Sr2Ir3AgSn4 (space group P-4m2) by r2SCAN -> number of electrons in occupied 5p states per Sn atom 2.9, normalized first moment of the occupied Sn 5p projected density of states about EF -3.22 eV
intermetallic Sr₃Pd₂Bi₄ (space group C2/m) by r2SCAN+rVV10 -> number of electrons in occupied 4d states per Pd atom 9.5, normalized first moment of the occupied Pd 4d projected density of states about EF -2.87 eV, number of electrons in occupied 6s states per Bi atom 1.8, normalized first moment of the occupied Bi 6s projected density of states about EF -11.06 eV, number of electrons in occupied 6p states per Bi atom 3.9, normalized first moment of the occupied Bi 6p projected density of states about EF -2.56 eV